Computed values

## TiSiO4 [Imm2]
DFT (PBEsol) results
remark: doubtful
hole mass (harmonic mean over directions): 1.725 m_e

## Ga3O6Sc [Cm, monoclinic], (001) in-plane biaxial strain of -1.2%
DFT (PBE) results
remark: doubtful
hole mass (harmonic mean over directions): 3.981 m_e